crystal	space group	method	result
TlCaGeBr₅	C2/c	r²SCAN+rVV10	number of electrons in occupied 6s states per Tl atom 2.0; centre of gravity of the occupied Tl 6s states with respect to the top of the valence band -3.59 eV; number of electrons in occupied 6p states per Tl atom 0.8; number of electrons in occupied 4s states per Ge atom 1.9; centre of gravity of the occupied Ge 4s states with respect to the top of the valence band -6.00 eV; number of electrons in occupied 4p states per Ge atom 1.7
NbPd2Ag	P4/mmm	r2SCAN	number of electrons in occupied 4d states per Nb atom 4.1; centre of gravity of the occupied Nb 4d states with respect to the Fermi energy -2.38 eV; number of electrons in occupied 4d states per Pd atom 9.3; centre of gravity of the occupied Pd 4d states with respect to the Fermi energy -3.11 eV; number of electrons in occupied 4d states per Ag atom 9.9; centre of gravity of the occupied Ag 4d states with respect to the Fermi energy -4.44 eV
Er₇Au₂Te₂	C2/m	r2SCAN	number of electrons in occupied 5p states per Te atom 4.5; centre of gravity of the occupied Te 5p states with respect to the Fermi energy -4.32 eV
V₂Mo₃Cr₂	C2/m	r2SCAN	number of electrons in occupied 3d states per V atom 3.8; centre of gravity of the occupied V 3d states with respect to the Fermi energy -1.78 eV; number of electrons in occupied 4d states per Mo atom 5.3; centre of gravity of the occupied Mo 4d states with respect to the Fermi energy -2.67 eV; number of electrons in occupied 3d states per Cr atom 5.1; centre of gravity of the occupied Cr 3d states with respect to the Fermi energy -2.02 eV
Ti₃NbN	C2/m	r2SCAN	number of electrons in occupied 3d states per Ti atom 2.7; centre of gravity of the occupied Ti 3d states with respect to the Fermi energy -1.65 eV; number of electrons in occupied 4d states per Nb atom 4.5; centre of gravity of the occupied Nb 4d states with respect to the Fermi energy -1.48 eV; number of electrons in occupied 2p states per N atom 4.2; centre of gravity of the occupied N 2p states with respect to the Fermi energy -5.18 eV
LaC₂BrO₆	C2/c	r2SCAN	number of electrons in occupied 4p states per Br atom 4.7; centre of gravity of the occupied Br 4p states with respect to the top of the valence band -1.02 eV; number of electrons in occupied 2p states per O atom 4.6; centre of gravity of the occupied O 2p states with respect to the top of the valence band -3.02 eV
Nb3Au	Pm-3n	r2SCAN	number of electrons in occupied 4d states per Nb atom 4.3; centre of gravity of the occupied Nb 4d states with respect to the Fermi energy -2.08 eV; number of electrons in occupied 5d states per Au atom 9.4; centre of gravity of the occupied Au 5d states with respect to the Fermi energy -5.71 eV
CoNi₉Cu₂	P4/mmm	r2SCAN	number of electrons in occupied 3d states per Co atom 7.7; centre of gravity of the occupied Co 3d states with respect to the Fermi energy -3.28 eV; number of electrons in occupied 3d states per Ni atom 8.8; centre of gravity of the occupied Ni 3d states with respect to the Fermi energy -2.17 eV; number of electrons in occupied 3d states per Cu atom 9.7; centre of gravity of the occupied Cu 3d states with respect to the Fermi energy -3.09 eV
Ba₂AgAuBi₂	P-6m2	r²SCAN+rVV10	number of electrons in occupied 6s states per Bi atom 1.8; centre of gravity of the occupied Bi 6s states with respect to the Fermi energy -11.10 eV; number of electrons in occupied 6p states per Bi atom 4.5; centre of gravity of the occupied Bi 6p states with respect to the Fermi energy -2.37 eV
La2FePd3As4	P-4m2	r2SCAN	number of electrons in occupied 5d states per La atom 2.1; centre of gravity of the occupied La 5d states with respect to the Fermi energy -2.95 eV; number of electrons in occupied 4f states per La atom 0.2; centre of gravity of the occupied La 4f states with respect to the Fermi energy -2.04 eV; number of electrons in occupied 3d states per Fe atom 6.7; centre of gravity of the occupied Fe 3d states with respect to the Fermi energy -2.83 eV
CuInW2O8	C2/c	r2SCAN	number of electrons in occupied 5d states per W atom 3.1; centre of gravity of the occupied W 5d states with respect to the top of the valence band -6.60 eV; number of electrons in occupied 2p states per O atom 4.9; centre of gravity of the occupied O 2p states with respect to the top of the valence band -5.18 eV
C₁₀H₁₄CoN₈O₂	P-1	r²SCAN+rVV10	number of electrons in occupied 3d states per Co atom 7.2; centre of gravity of the occupied Co 3d states with respect to the top of the valence band -1.93 eV; number of electrons in occupied 2p states per C atom 2.4; centre of gravity of the occupied C 2p states with respect to the top of the valence band -5.94 eV; number of electrons in occupied 2p states per O atom 4.7; centre of gravity of the occupied O 2p states with respect to the top of the valence band -4.59 eV